We ran DFT (r2SCAN) on Ni substituting for Rh (site 2 of 2) in NbRh (Pmma) (1 in 12) (remark: doubtful: the average over energy may be far from the value at the Fermi level itself, and can even change the other way) and found that its average DOS within approximately ±0.4 eV of the Fermi level is 0.845 states/eV per atom.
When a neutral nitrogen interstitial (N$_{i}$) in tetragonal Ga$_{2}$ZnIr$_{4}$Fe (P4/mmm) (periodic cell with 32 atoms) is calculated with DFT (PBEsol), the average DOS within approximately ±0.4 eV of the Fermi level is 0.468 states/eV per atom, the near-E$_{F}$ spin polarization is -22.00 %, the total spin moment m$_{s}$ of the cell is 15.55 Bohr magnetons and the maximum local spin moment is 3.139 Bohr magnetons.
We ran DFT (PBEsol) on cubic WAl$_{7}$Co$_{8}$ (Fd$\bar{3}$m) (distant pair) and found that its average DOS within approximately ±0.4 eV of the Fermi level is 0.571 states/eV per atom, its near-E$_{F}$ spin polarization is 28.10 %, its total spin moment m$_{s}$ of the cell is 5.804 Bohr magnetons, its maximum local spin moment is 0.479 Bohr magnetons and its energy change ΔE on forming the pair from isolated defects is -0.104 eV.
We ran HSE12 on a neutral gold antisite on the silver site (Au$_{Ag}$) (site 7 of 8) in trigonal In$_{3}$Ag$_{8}$Au (P3m1) (periodic cell with 48 atoms) (remark: doubtful) and found that its average DOS within approximately ±0.4 eV of the Fermi level is 0.185 states/eV per atom.
We ran rMS-RPBEl on orthorhombic Al$_{9}$Nb$_{2}$Ti (Fmmm) and found that its average DOS within approximately ±0.4 eV of the Fermi level is 0.283 states/eV per atom.
When cubic Zn$_{4}$TiZr (F$\bar{4}$3m) is calculated with DFT (r2SCAN), the average DOS within approximately ±0.4 eV of the Fermi level is 0.402 states/eV per atom, the near-E$_{F}$ spin polarization is 2.68 % and the maximum local spin moment is 1.490 Bohr magnetons.
We ran DFT (r2SCAN) on substitutional silicon on the antimony site (Si$_{Sb}$) (4-fold site) in tetragonal Ni$_{4}$La$_{2}$GeSb$_{3}$ (P$\bar{4}$m2) (substitution level 1/12) and found that its average DOS within approximately ±0.4 eV of the Fermi level is 0.513 states/eV per atom.
When a neutral niobium antisite on the platinum site (Nb$_{Pt}$) (site 2 of 4) in tetragonal Pt$_{9}$NbZr$_{2}$ (P4/mmm) (periodic cell with 24 atoms) is calculated with DFT (r2SCAN), the average DOS within approximately ±0.4 eV of the Fermi level is 0.532 states/eV per atom.
When a neutral Pt vacancy (site 3 of 3) in La2Pt4ZnGa3 (P-4m2) (30-atom cell) is calculated with r2SCAN+SOC, the average DOS within approximately ±0.4 eV of the Fermi level is 0.596 states/eV per atom.
When a neutral yttrium vacancy defect (Vac$_{Y}$) in trigonal Zn$_{3}$PtRhIrY$_{3}$ (P3) (periodic cell with 27 atoms) is calculated with DFT (PBEsol), the average DOS within approximately ±0.4 eV of the Fermi level is 0.471 states/eV per atom.
We ran r2SCAN+rVV10 on substitutional cobalt on the iron site (Co$_{Fe}$) in trigonal Fe$_{2}$RuBa$_{3}$O$_{9}$ (P$\bar{3}$m1) (substitution level 1/4) and found that its average DOS within approximately ±0.4 eV of the Fermi level is 0.283 states/eV per atom, its near-E$_{F}$ spin polarization is 23.96 %, its total spin moment m$_{s}$ of the cell is 21.54 Bohr magnetons and its maximum local spin moment is 3.603 Bohr magnetons.
When orthorhombic Zn$_{2}$AgMg$_{5}$ (Fmmm) is calculated with hybrid DFT (HSE06), the average DOS within approximately ±0.4 eV of the Fermi level is 0.276 states/eV per atom.
We ran DFT (PBEsol) on substitutional carbon on the nitrogen site (C$_{N}$) (site 4 of 4) in rhombohedral Ti$_{4}$Zr$_{3}$N$_{7}$ (R$\bar{3}$m) (dopant: C, 14.3%) and found that its average DOS within approximately ±0.4 eV of the Fermi level is 0.357 states/eV per atom.
When tetragonal AlAgCoTi (P4mm) is calculated with DFT (r2SCAN), the average DOS within approximately ±0.4 eV of the Fermi level is 0.835 states/eV per atom.
We ran DFT (r2SCAN) on substitutional lithium on the magnesium site (Li$_{Mg}$) in tetragonal Ir$_{4}$MgSr$_{2}$Ge$_{3}$ (P$\bar{4}$m2) (substitution level 1/4) and found that its average DOS within approximately ±0.4 eV of the Fermi level is 0.347 states/eV per atom.
We ran DFT (PBEsol) on trigonal Al$_{6}$Ti$_{12}$CN$_{5}$ (P$\bar{3}$1m) and found that its average DOS within approximately ±0.4 eV of the Fermi level is 0.440 states/eV per atom and its excess enthalpy over a mechanical mixture of P63/mmc Ti$_{2}$AlN and P63/mmc Ti$_{2}$AlC is -4.924 meV per atom.